## AlH₂(2,4-pentanedionate) on Al₃Sc(111) with Al/Sc termination, acac: acetylacetonate
detailed balance with unit sticking on rev-vdW-DF2 results
remark: this method missed its lab check on binding energies
lg(k_des/s⁻¹) at T = 200 °C: 0.8
lg(k_des/s⁻¹) at T = 300 °C: 4.0
lg(k_des/s⁻¹) at T = 400 °C: 6.3

## bare monoclinic HfO2(-111), ordered monolayer of the thiol C11H25NS (R-SH → RS* + H*, R = 11-aminoundecyl, H* on a surface anion), 2.29 molecules per nm², 1 per cell
rev-vdW-DF2 results
remark: this kind of calculation missed its lab check; such tilts were far too large
chain tilt angle from the surface normal: 67 °

## gas-phase reaction GaH2(NHtBu) → GaH2(NH2) + Me2C=CH2
PBE0-D3(BJ) results
magnitude of the imaginary vibrational frequency at the first-order saddle point: 1358 cm^-1
C-H distance of the breaking bond at the TS: 1.655 angstrom
N-C distance of the breaking bond at the TS: 1.593 angstrom
d(N-H) of the forming bond in the transition state: 1.164 angstrom

## clean Ru(0001), reaction RuO4 → RuO3* + O* at a full inhibitor layer of 2,2,6,6-tetramethyl-3,5-heptanedione (enol) (bound by Hthd → C11H19O2* + ½ H2; 1.9 per nm²), 1.57 nm² surface unit cell
r2SCAN+rVV10 results
remark: not checked against measurements; other bonds change too; the inhibitors move aside, over an unknown barrier
final-state energy with products adsorbed, relative to reactants at infinite separation: -5.92 eV

## Al₇BN₈ (space group Cm, no. 8), point defect W_Al, chemically ordered alloy, 4b site, 4 N neighbors, mean bond length 1.90 Å
DD-RSH-CAM results
remark: spin-orbit coupling matters here, and is left out; less sure for a partly filled d or f shell
(3+/2+) defect level above the top of the valence band: 2.63 eV
(3+/2+) defect level below the bottom of the conduction band: 3.28 eV
(2+/+) defect level above the top of the valence band: 3.19 eV
(2+/+) defect level below the bottom of the conduction band: 2.72 eV
(+/0) defect level above the top of the valence band: 4.06 eV
donor ionization energy (+/0): 1.85 eV

## substitutional Ga impurity at a lattice site 2.2 Å beneath the (111) surface of Ir
r2SCAN+rVV10 on rescaled rev-vdW-DF2 geometries results
remark: the same calculation in rev-vdW-DF2 missed its lab check on pure metals
E_subst for Ga replacing Ir, with μ(Ga) = E(GaH₃, gas) − (3/2)E(H₂, gas) and μ(Ir) = E(solid Ir) per atom: -2.32 eV
ΔE_seg (this site minus the equivalent site at 4.4 Å depth): -0.48 eV

## aqueous conversion of [VO(C2O4)(OH)(H2O)2] (distorted octahedral, singlet, ligand bound by 2 carboxyl O) to [VO(C2O4)(OH)(H2O)] (trigonal bipyramidal, singlet, ligand bound by 2 carboxyl O), balanced by liquid water; ligand, in any protonation state: oxalate
ωB97M-V/SMD//B3LYP-D4 with no outer waters results
remark: not checked against measurements
ΔG°(25 °C): 0.2 kJ mol⁻¹

## interstitial Ti inside the layer in free-standing monolayer 2H-MoTe2
HSE06 results
remark: not checked against measurements
neutral defect formation energy (hcp titanium reference): 0.28 eV

## amorphous SiO₂ with 4.1×10¹⁴ OH/cm², reaction [CH2O3S]H* + RuO4 → [CH2O3S]ORuO2(OH)* at a full inhibitor layer of methanesulfonic acid (bound by MeSO3H + OH* → CH3SO3* + H2O; 3.4 per nm²), 1.45 nm² supercell, gas pressure 10 Pa
transition-state theory on rev-vdW-DF2//r2SCAN+rVV10 results
remark: not checked against measurements; an unconfirmed saddle; one patch of a glass that a learned potential made; the slab has a lower form; with estimated vibrations
Arrhenius activation energy of the reaction from the adsorbed state at 250 °C: 1.28 eV
log10 of the first-order rate constant for reaction of the adsorbed species, in s⁻¹, at 250 °C: -0.8
base-10 logarithm of the reverse rate coefficient in s⁻¹ at 250 °C: -4.4
log10 of the reaction probability at 250 °C: -13.5

## aqueous conversion of [WO2(C3H3O4)(OH)(H2O)] (octahedral, singlet, ligand bound by 2 carboxyl O, protonated at carboxyl O) to [WO(C3H3O4)(OH)3(H2O)] (octahedral, singlet, ligand bound by 1 carboxyl O, protonated at carboxyl O), balanced by liquid water; ligand, in any protonation state: malonate
ωB97M-V/SMD//B3LYP-D4 with 12 explicit outer waters and a learned potential's vibrations results
remark: not checked against measurements; unsure by about 10 kJ/mol
ΔG°(25 °C): 13.0 kJ mol⁻¹

## diamond cubic elemental silicon, point defect Cl_Si, charge +2, spin 1/2, about C2v symmetry, nucleus: Si with 3 Si at 2.31 to 2.32 Å, with the most spin, mean of 2 alike
HSE06 results
N↑ − N↓ in the atom's Voronoi cell: 0.240 electrons
s-orbital spin population in the atom's PAW sphere: 0.007 electrons
local p-channel spin population (PAW-sphere projection): 0.085 electrons

## gaseous hydrogen bromide (HBr), Br atom (bonded to H), molecule in isolation
r2SCAN+rVV10 results
bond length d(Br-H): 1.42 angstrom

## low-density a-InGaZnO₄ model with ρ = 4.75 g·cm⁻³, O atom (bonded to 1 In and 2 Ga; 2.78 Å from the defect) at an O vacancy holding one H (charge +1; as H on metal; the missing O was bonded to 2 Ga and 1 Zn; nearest metals Ga at 1.7 Å, Ga at 1.9 Å, Zn at 2.3 Å, Ga at 3.6 Å and In at 3.8 Å)
r²SCAN results
remark: not checked against measurements; a learned potential made the glass; without the cell's charged background, about 0.2 eV higher per unit of positive charge; with the core hole its sign may differ
initial-state oxygen 1s core-electron binding energy minus its mean value in the film without defects: 0.25 eV
change in the atom's initial-state O 1s binding energy on introducing the defect: 0.31 eV

## gaseous SOBr, name: bromooxosulfur
ωB97M-V//ωB97X-D3(BJ) results
proportion of S 3p character in the vertically ionised molecular orbital: 53 %
proportion of O 2p character in the vertically ionised molecular orbital: 32 %
proportion of Br 4p character in the vertically ionised molecular orbital: 14 %
rms radius of the hole orbital for vertical ionization: 1.6 angstrom

## Si–C bond cleavage by aqueous F⁻ in the low-k organosilicate cluster model Si(CH₃)₃-CH₃, microsolvated by 3 additional H2O, c(etchant) = 1 mol/L, direct path without an adduct
DLPNO-CCSD(T)/CBS//B3LYP-D4 plus ωB97M-V/SMD solvation results
remark: this method missed its lab check
reactant-complex free energy at 25 °C, referenced to the free reactants: 30.9 kJ mol⁻¹
Gibbs energy of the transition state relative to the separated reactants (Si-F forms, Si-C breaks and 2 H transfers, 25 °C): 201.9 kJ/mol
ΔGPC relative to isolated reactants (T = 25 °C): -3.0 kJ mol⁻¹

## the gas-phase reaction ZnEt2(C2H4) → ZnEt2 + C2H4
PBE0-D3(BJ) results
remark: a ligand is only loosely held
length of the Zn-C bond to the dissociating ligand before dissociation: 3.172 angstrom
Wiberg-Mayer bond order to the leaving group (total): 0.00
atoms-in-molecules (AIM) charge on the leaving ligand in the reactant: 0.02 e
electronic dissociation energy to frozen fragments: 19 kJ mol⁻¹

## bilayer of GaSe-type In2SSe (S-In-In-Se from the bottom) on InSe in AbbA AbbA stacking, stacking sequence read from the bottom up, capital letters denote anions, lattice-matched by strain
rev-vdW-DF2 results
remark: not checked against measurements; sensitive to the choice of valence shells
E − E(AbbA BccB): 91.95 meV per unit cell
spacing of the atomic planes bounding the van der Waals gap: 3.738 angstrom

## titanium mononitride (TiN) (space group Fm3̄m, no. 225), (110)[11̄0] shear superimposed on a constant hydrostatic tensile stress of 2 GPa, other stress components relaxed, stress and strain relative to the hydrostatic state
r²SCAN results
remark: past the first instability in r2SCAN
shear stress (true) at 14% applied shear strain: 26.7 GPa
shear stress (true) at 17.5% applied shear strain: 28.9 GPa
shear stress (true) at 21% applied shear strain: 29.2 GPa
shear stress (true) at 24.5% applied shear strain: 28.4 GPa

## platinum (Pt) (space group Fm3̄m, no. 225), coherent (111) twin boundary, normal strain of +3% across the plane (positive = tensile), σ⊥ held at the resulting value and its work included
r²SCAN results
remark: not checked against measurements
fault energy per unit area: 120 mJ/m²

## the gas-phase dissociative ionization e⁻ + PH2(SiMe3) → PH(SiMe3) + H⁺ + 2 e⁻
B2GP-PLYP-D3(BJ)//ωB97X-D3(BJ) results
remark: not checked against measurements
reaction threshold energy from thermochemistry at 0 K: 16.96 eV

## gas-phase ion-pair formation e⁻ + ZnCpEt → ZnEt⁺ + Cp⁻ + e⁻
B2GP-PLYP-D3(BJ)//ωB97X-D3(BJ) results
remark: not checked against measurements
reaction threshold energy from thermochemistry at 0 K: 8.15 eV

## Ta-doped β-Ga₂O₃ (C2/m, 2.5% of Ga sites substituted, 9.5×10²⁰ cm⁻³), charge-neutral periodic doping, site bonded to 6 oxygen atoms, cell fixed to the undoped r2SCAN lattice, no spin-orbit interaction
LAK on r2SCAN geometries results
remark: the same calculation in HSE06 missed its lab check
electron optical effective mass along a from the rigid bands of the pristine host at equal carrier density: 0.436 m_0
b-axis optical effective mass of the pure host with the Fermi level rigidly shifted to give the same electron density: 0.425 m_0
optical mass m*_opt normal to the ab plane (undoped host, rigid bands, same electron concentration): 0.419 m_0

## the third transition state in the aqueous cleavage of the Si-O bond of Si(OH)-O at a corner of the cube Si8O12, whose other corners bear H (a cluster model of SiO2) by HF with H3O⁺, 3 further explicit waters, etchant at 1 mol/L, its parts already together, associative path; at this point: Si-O breaks and H transfer
ωB97M-V/SMD//B3LYP-D4 results
Si(central)–O(leaving) Wiberg index: 0.41
IAO charge on the central Si atom: 1.92 e
IAO atomic charge on the departing O atom: -0.92 e

## β-Si3N4 (space group P63/m), interstitial H next to interstitial H, charge -1, spin 1/2, about Cs symmetry, nucleus: Si with 4 N at 1.70 to 1.74 Å, 3.13 Å from the atom with the most spin
DD-PBE0 on HSE06 geometries results
remark: this charge is never the stable one
N↑ − N↓ in the atom's Voronoi cell: 0.032 electrons

## gas-phase dissociative electron attachment e⁻ + AsH2(NMe2) → AsH2⁻ + NMe2
B2GP-PLYP-D3(BJ)//ωB97X-D3(BJ) results
remark: not checked against measurements
reaction threshold energy from thermochemistry at 0 K: 1.16 eV

## PH₃ on Si₀.₅Ge₀.₅(100) whose Si–Ge dimers carry OH on Si and H on Ge, alternating sides along the row, molecular adsorbate, areal density 0.82 nm⁻²
r2SCAN+rVV10 results
remark: one random arrangement of the alloy
closest-contact distance between adsorbate P and surface H atoms not bonded to each other: 2.39 angstrom
largest change in P–H bond distance upon adsorption: -0.005 angstrom

## F_i defect in amorphous In-Zn oxide, cation ratio In:Zn = 1:3, site occupied as fluoride at defect charge -1, F shared by two Zn cations 1.96 and 2.31 Å away, electron chemical potential at the CBM, ½F₂ reference state
HSE06 (relaxed in HSE06) results
remark: a learned potential made the glass; not checked against measurements; one site in one model
defect formation energy, q = -1: -2.47 eV

## carbon-doped oxide (SiCOH) with one CH3 for every three Si (amorphous Si₃₀C₁₀O₅₅H₃₀ model), reaction Si-O + HCl → Si-Cl + H-O of one molecule with one Si-O bond, search over bonds of this kind, lowest result
r2SCAN+rVV10 results
remark: barely checked against measurements; the glass is a bond-switching model; probably about 0.2 eV too low, to judge by coupled cluster on molecules
energy of the activated complex relative to the free gas and the bare glass: 0.76 eV

## the gas-phase dissociative ionization e⁻ + SiHFClBr → SiHFCl + Br⁺ + 2 e⁻
B2GP-PLYP-D3(BJ)//ωB97X-D3(BJ) results
remark: not checked against measurements
reaction threshold energy from thermochemistry at 0 K: 15.72 eV

## the second transition state in the aqueous cleavage of the Si-Si bond of SiH2(SiH3)-SiH3 (a cluster model of silicon) by H2F3⁻, 3 further explicit waters, etchant at 1 mol/L, associative path; at this point: Si-Si breaks and 2 H transfers
ωB97M-V/SMD//B3LYP-D4 results
WBI(Si–Si_leaving): 0.13
IAO charge on the central Si atom: 0.86 e
IAO atomic charge on the departing Si atom: -0.10 e

## unimolecular decomposition InH₂⁻ → H + InH⁻ in vacuum
ωB97M-V//ωB97X-D3(BJ) results
remark: not checked against measurements
dissociation energy at 0 K: 2.55 eV

## the reaction W(OH)Cl4* + H* → WCl4* + H2O* on W(110)
RPBE//rev-vdW-DF2 results
remark: only an estimate, as no saddle converged
activation barrier with respect to the separately adsorbed reactants: 1.49 eV